Simulation summary

reaction Ru(cymene)(chd)* → Ru(cyclo[C(C(CH3)2)CHCHC(CH3)CHCH])(chd)* + H* on Ru(0001) precovered with 10.1 H per nm², 1.59 nm² cell, chd: 1,3-cyclohexadiene, cymene: p-cymene
functional: harmonic transition-state theory on RPBE//rev-vdW-DF2
remark: the search may have missed a lower arrangement of the layer; any barrier to entering the layer is left out; may be too fast, as any rise to the separated fragments isn't counted
log10 γ (reaction probability per gas-phase collision with the surface, no blocking by the layer, 300 °C): -22.7

Si2H6* → 2 SiH3* on Br-precovered Mo(110) (3.6 Br/nm²), supercell area of 1.12 nm²
functional: harmonic transition-state theory on optB88-vdW//rev-vdW-DF2
remark: the same calculation in rev-vdW-DF2 missed its lab check on clean surfaces' barriers; only an estimate, as no saddle converged; further bonds break past the saddle
log10 γ (reaction probability per gas-phase collision with the surface, no blocking by the layer, 300 °C): 0.0

reaction Rh(acac)(CO)2* → Rh(CO)2* + acac* on Rh(111) precovered with 10.2 O per nm², 1.57 nm² cell, acac: acetylacetonate
functional: harmonic transition-state theory on r²SCAN+rVV10//rev-vdW-DF2
remark: the same calculation in rev-vdW-DF2 missed its lab check on clean surfaces' barriers; a lower path may have been missed; any barrier to entering the layer is left out; the slab's lower magnetic state isn't used; may be too fast, as any rise to the separated fragments isn't counted
log10 γ (reaction probability per gas-phase collision with the surface, no blocking by the layer, 300 °C): 0.0

bond-breaking step that turns adsorbed AlH2I into adsorbed AlH2 plus iodine adatom on Al/Ir-terminated IrAl(110)
functional: harmonic transition-state theory on RPBE//rev-vdW-DF2
remark: the barrier may be far too high, as the path may not begin at the reactant's lowest pose; the saddle is mainly another motion than the bond's breaking
log10 of the probability of reaction per surface impingement from the gas at 300 °C: 0.0

reaction Cu(dmap)2* → Cu(CH3N(CH3)CH2CH(CH2)O)(dmap)* + H* on Al-terminated θ-CuAl2(001) precovered with 1.6 dmap per nm², 1.83 nm² cell, dmap: 1-dimethylamino-2-propoxide
functional: harmonic transition-state theory on rev-vdW-DF2
remark: this method missed its lab check on clean surfaces' barriers; the surface itself rearranges; the layer rearranges into a higher form than its reference, and a lower one may exist; a lower path, on which other bonds change too, may exist; may be too fast, as any rise to the separated fragments isn't counted
log10 γ (reaction probability per gas-phase collision with the surface, no blocking by the layer, 300 °C): 0.0

SiH4(ads) → SiH3(ads) + H(ads) on TiSi2(111) (C54 phase, Si termination, Br precoverage 8.8 nm⁻²), supercell area of 1.36 nm²
functional: harmonic transition-state theory on r²SCAN+rVV10//rev-vdW-DF2
remark: the same calculation in rev-vdW-DF2 missed its lab check on clean surfaces' barriers; the layer has a lower arrangement that the search missed; the barrier may be too high, as the path starts above the reactants' lowest state; the surface itself rearranges; counts from the reactant's rearranged layer; the top may be too high, as its layer is in a higher form than the reactant's; the search may have missed a lower arrangement of the layer; may include a further rebuilding of the surface; the layer is metastable
log10 γ (reaction probability per gas-phase collision with the surface, no blocking by the layer, 300 °C): -11.1

formation of SiH2N(CH3)2* and H* from SiH3N(CH3)2* on the Ni/Si-terminated NiSi(111) slab with CH2CHCH2 preadsorbed at a surface density of 1.7 nm⁻², supercell area of 1.16 nm²
functional: harmonic transition-state theory on rev-vdW-DF2
remark: this method missed its lab check on clean surfaces' barriers; may be too fast, as any rise to the separated fragments isn't counted
log10 γ (reaction probability per gas-phase collision with the surface, no blocking by the layer, 300 °C): 0.0

reaction Ti(CH3CH(CH3)O)4* → Ti(CH3CH(CH3)O)3(CH3C(CH3)O)* + H* on Al-terminated Al3Ti(110) precovered with 5.9 CH3 per nm², supercell area of 1.87 nm²
functional: harmonic transition-state theory on rev-vdW-DF2
remark: this method missed its lab check on clean surfaces' barriers; the barrier may be too low, as DFT didn't follow the whole path; may be too fast, as any rise to the separated fragments isn't counted
log10 γ (reaction probability per gas-phase collision with the surface, no blocking by the layer, 300 °C): -19.4

reaction N2* → 2 N* on Si-terminated tetragonal MoSi2(112) precovered with 16.9 Si per nm², supercell area of 1.24 nm²
functional: harmonic transition-state theory on rev-vdW-DF2
remark: this method missed its lab check on clean surfaces' barriers; the layer has a lower arrangement that the search missed; the surface itself rearranges; counts from the reactant's rearranged layer
log10 of the probability of reaction per surface impingement from the gas at 300 °C: -7.8

SiI(CH3)3(ads) → SiI(CH3)2(ads) + CH3(ads) on Cu(111)
functional: harmonic transition-state theory on RPBE//rev-vdW-DF2
remark: only an estimate, as no saddle converged
log10 of the probability of reaction per surface impingement from the gas at 300 °C: -20.3

the reaction AlH(CH3)2* → AlH(CH3)* + CH3* on Al/Ni-terminated NiAl(110) precovered with 8.5 CO per nm², 0.94 nm² cell
functional: harmonic transition-state theory on optB88-vdW//rev-vdW-DF2
remark: the same calculation in rev-vdW-DF2 missed its lab check on clean surfaces' barriers; any barrier to entering the layer is left out
log10 γ (reaction probability per gas-phase collision with the surface, no blocking by the layer, 300 °C): -3.0

elementary step (CH3)2NNH2* → N(CH3)2* + NH2* on Ir(111) at an F precoverage of 11.6 nm⁻², supercell area of 1.03 nm²
functional: harmonic transition-state theory on RPBE//rev-vdW-DF2
remark: any barrier to entering the layer is left out; may be too fast, as any rise to the separated fragments isn't counted
log10 γ (reaction probability per gas-phase collision with the surface, no blocking by the layer, 300 °C): 0.0